Calculated properties

Within HSE06 on r²SCAN geometries, an O atom (bonded to 2 In, 1 Ga and 1 Zn; 3.11 Å from the defect) at an O vacancy holding one H (charge +1; as H on metal; the missing O was bonded to 1 In, 1 Ga and 1 Zn; nearest metals Zn at 1.9 Å, Ga at 2.0 Å, In at 2.2 Å, Ga at 2.6 Å and Ga at 2.9 Å) in amorphous InGaZnO4 (remark: such values missed their lab check; a learned potential made the glass) is found to have an electric quadrupole coupling constant C_Q of the O-17 nucleus of -1.77 MHz.
A surface Cu atom (bonded to 9 Cu, and to P of the adsorbate; 0.1 Å below the adsorbate-free surface's top heavy atom; one of 2 alike) beside reacted PCl3 (split into P (on Cu) and 3 × Cl (on Cu)) on clean (111) surface of copper (1.14 nm⁻² coverage) was studied in r²SCAN ΔSCF on r²SCAN+rVV10 geometries (remark: its lab check passed, but had no case like this; other products may be lower), where its Cu 2p3/2 binding energy (referenced to the Fermi level, calibrated to one measured line) equals 932.99 eV, its EB(Cu 2p3/2) − EB(substrate Cu 2p3/2) equals 0.19 eV, its ΔBE_initial(Cu 2p3/2) vs. substrate peak equals 0.31 eV and its final-state contribution to the Cu 2p3/2 core-level shift relative to the substrate peak equals -0.12 eV.
Within r²SCAN ΔSCF on r²SCAN+rVV10 geometries, an F atom (bonded to Mo; F-Mo 1.86 Å) of intact adsorbed MoF6 on hydroxylated monoclinic HfO₂(1̄11) surface (2.3 terminal OH/nm², 2.3 bridging OH/nm²) (0.76 nm⁻² coverage) (remark: not checked against measurements; partly dissociated, with a bond stretched by over 18%) is found to have a F 1s core-electron binding energy shift (ΔCEBE) relative to F bound to Mo in an isolated MoF₆ molecule of -3.45 eV, a F 1s initial-state shift vs. Mo-bound F in MoF₆(g) of -1.96 eV and a F 1s BE shift due to final-state effects, referenced to F bound to Mo in MoF₆ vapor of -1.49 eV.
the gas-phase reaction Si(CH3)3(NHSi(CH3)3) + SiH(OSiH3)3 → SiH(CH3)3 + Si(CH3)3(NHSi(OSiH3)3) (second reactant: a molecular model of a hydride; surface modeled: silica) was studied in PBE0-D3(BJ)//ωB97X-D3(BJ) (remark: not checked against measurements), where its H(TS) − H(separated reactants) at 298 K on the singlet (S = 0) surface equals 112.5 kJ/mol.
Ge substituting for Si at the Lomer dislocation in cubic silicon (Si) (space group Fd3̄m) (Burgers vector 1/2⟨110⟩, line along ⟨110⟩, glide plane (001), core structure: 5/7 ring, one defect per 15.4 Å of line) was studied in r2SCAN meta-GGA (remark: this method missed its lab check; the crystal between the cell's cores is strongly sheared), where its dislocation binding energy for a Fermi level 0.21 eV above the valence band maximum, positive if attractive equals 0.20 eV and its dislocation binding energy for a Fermi level 0.54 eV above the valence band maximum, positive if attractive equals 0.20 eV.
Within r²SCAN-D4//ωB97X-D3(BJ), the gas-phase dissociative electron attachment e⁻ + MoF5(SMe) → MoF5⁻ + SMe (remark: not checked against measurements) is found to have a thermochemical threshold Eth(0 K) of -1.15 eV.
Within DFT (PBEsol), tetragonal (P42/nmc) HfO₂ doped with 6.25 at.% Ti (cation basis) (epitaxially strained to the (111) plane of the polar phase at -1% biaxial strain, in its own lowest-energy orientation, single Hf₃₀Ti₂O₆₄ SQS) (remark: the same calculation in r2SCAN+rVV10 missed its lab check; the tetragonal cell is distorted, and is tetragonal only on average) is found to have a total energy difference with respect to the Pca2_1 ferroelectric film of 43.9 meV per formula unit.
Within transition-state theory on optB88-vdW//r²SCAN+rVV10, MoCl5 adsorbed on a full inhibitor layer of butyltrihydroxysilane (bound by Si(nBu)(OH)3 + H* → SiC4H11O2* + H2O; 2.8 per nm²) on a-SiO₂ (4.1 OH/nm²) (A = 1.45 nm² per cell) (remark: not checked against measurements; one patch of a glass that a learned potential made; the slab has a lower form; with estimated vibrations) is found to have an Arrhenius parameter Ea of molecular desorption at 400 °C of 1.22 eV, a log10[k_des,mol (s⁻¹)] at 250 °C of 5.7, a log10[k_des,mol (s⁻¹)] at 400 °C of 8.3 and a log10[k_des,mol (s⁻¹)] at 550 °C of 10.0.